Within r²SCAN, Mn2Fe3Zn (P4/mmm, no. 123) is found to have a volume of 13 Å³/atom.

Within r²SCAN, Mg5Ga2Sn2 (Cmce, no. 64) is found to have a formation energy of -0.1 eV/atom.